First-principles data

harmonic transition-state theory on rev-vdW-DF2 gives the reaction Mo(CH2CHCH2)Cp(CO)2* → Mo(CH2CHCH)Cp(CO)2* + H* on Mo(110) precovered with 1.7 CH2CHCH2 per nm² (1.75 nm² cell) (remark: this method missed its lab check on clean surfaces' barriers; an adsorbed state may be short-lived; may be too fast, as any rise to the separated fragments isn't counted) a lg(k_fwd/s⁻¹) at 200 °C of 9.8, a lg(k_fwd/s⁻¹) at 300 °C of 10.4 and a lg(k_fwd/s⁻¹) at 400 °C of 10.9.
harmonic transition-state theory on r²SCAN+rVV10//rev-vdW-DF2 gives the conversion of adsorbed CH3C(CH)CHC(CH2)CH3 and adsorbed oxygen into adsorbed CH3C(C)CHC(CH2)CH3 and adsorbed OH on Ru(0001) (remark: the same calculation in rev-vdW-DF2 missed its lab check on barriers) a log10 of the forward reaction rate per site in s⁻¹ at unit coverages and 200 °C of -1.9, a log10 of the forward reaction rate per site in s⁻¹ at unit coverages and 300 °C of 0.8, a log10 of the forward reaction rate per site in s⁻¹ at unit coverages and 400 °C of 2.7 and a common logarithm of the rate constant of the back reaction in s⁻¹ per site, at 300 °C and unit coverages of 3.3.
harmonic transition-state theory on rev-vdW-DF2 gives CH3N(C)CH(ads) → CH3NCH(ads) + C(ads) on Rh(111) (remark: this method missed its lab check on barriers) a lg(k_fwd/s⁻¹) at 200 °C of 5.4, a lg(k_fwd/s⁻¹) at 300 °C of 6.7, a lg(k_fwd/s⁻¹) at 400 °C of 7.6 and a common logarithm of the rate constant of the back reaction in s⁻¹ per site, at 300 °C and unit coverages of 2.1.
harmonic transition-state theory on r²SCAN+rVV10//rev-vdW-DF2 gives Si2H6(a) → SiH3SiH2(a) + H(a) on the Ir(111) surface with a preadsorbed silicon density of 7.8 atoms/nm² (in-plane cell area 1.03 nm²) (remark: the same calculation in rev-vdW-DF2 missed its lab check on clean surfaces' barriers) a lg(k_fwd/s⁻¹) at 200 °C of 10.1, a lg(k_fwd/s⁻¹) at 300 °C of 10.4, a lg(k_fwd/s⁻¹) at 400 °C of 10.6, a common logarithm of the rate constant of the back reaction in s⁻¹ per site, at 300 °C and unit coverages of -0.8 and a log10 of the reactive uptake coefficient per gas-surface collision at T = 300 °C of -1.5.
harmonic transition-state theory on rev-vdW-DF2 gives the reaction NbH3(Cp)* → NbH3* + (Cp)* on Si-terminated NbSi2(10-12) (remark: this method missed its lab check on barriers; the surface itself rearranges; only an estimate, as no saddle converged) a lg(k_fwd/s⁻¹) at 200 °C of -18.3, a lg(k_fwd/s⁻¹) at 300 °C of -12.8, a lg(k_fwd/s⁻¹) at 400 °C of -8.9 and a common logarithm of the rate constant of the back reaction in s⁻¹ per site, at 300 °C and unit coverages of 0.8.
harmonic transition-state theory on r²SCAN+rVV10//rev-vdW-DF2 predicts that the reaction Ta(N(CH3)2)5* + H* → Ta(N(CH3)2)4* + HN(CH3)2* on Si-terminated TaSi2(10-12) (remark: the same calculation in rev-vdW-DF2 missed its lab check on barriers; the saddle is only one stage's, and another may be higher; DFT didn't follow the whole path) has a log10 of the forward reaction rate per site in s⁻¹ at unit coverages and 200 °C of 7.0, a log10 of the forward reaction rate per site in s⁻¹ at unit coverages and 300 °C of 7.9, a log10 of the forward reaction rate per site in s⁻¹ at unit coverages and 400 °C of 8.6 and a common logarithm of the rate constant of the back reaction in s⁻¹ per site, at 300 °C and unit coverages of -3.5.
harmonic transition-state theory on RPBE//rev-vdW-DF2 predicts that TiNCl3* → TiNCl2* + Cl* on N/Ti-terminated TiN(100) has a lg(k_fwd/s⁻¹) at 200 °C of 6.6, a lg(k_fwd/s⁻¹) at 300 °C of 7.7, a lg(k_fwd/s⁻¹) at 400 °C of 8.5 and a common logarithm of the rate constant of the back reaction in s⁻¹ per site, at 300 °C and unit coverages of 7.3.
harmonic transition-state theory on rev-vdW-DF2 gives CH3C* → CH2C* + H* on C49 TiSi2(021) (Si-terminated, a < c < b setting) (remark: this method missed its lab check on barriers) a lg(k_fwd/s⁻¹) at 200 °C of 2.1, a lg(k_fwd/s⁻¹) at 300 °C of 3.8, a lg(k_fwd/s⁻¹) at 400 °C of 5.0 and a common logarithm of the rate constant of the back reaction in s⁻¹ per site, at 300 °C and unit coverages of 6.7.